DFT results

| crystal | space group | functional | result |
|---|---|---|---|
| YRh2PdGa4 | No. 166 | r²SCAN | shortest Rh–Ga distance 2.54 Å; shortest Pd–Ga distance 2.60 Å; shortest Y–Ga distance 2.97 Å |
| Hf3Zn2 | No. 123 | r²SCAN | shortest Hf–Zn distance 2.83 Å; shortest Hf–Hf bond length 3.11 Å |